Calculated properties

bare cubic TaN(100), distorted, surface Ta atom (bonded to 5 N, and to O of the adsorbate; 0.6 Å below the adsorbate-free surface's top heavy atom; one of 2 alike) beside intact adsorbed EtCOOH, coverage 0.65 per nm²
functional: r2SCAN ΔSCF on r2SCAN+rVV10 geometries
remark: its lab check passed, but had no case like this; the thin slab distorts; the surface is metastable, as it has a lower form; the slab is probably too thin, so it may be 0.4 eV off; at best metastable, as a reacted form is lower
tantalum 4f7/2 core-electron binding energy shift (ΔCEBE) from the same level in the substrate: -0.13 eV
initial-state term of ΔE<sub>B</sub>(Ta 4f7/2) relative to the substrate line: -0.26 eV
relaxation contribution to the Ta 4f7/2 chemical shift with respect to the substrate peak: 0.13 eV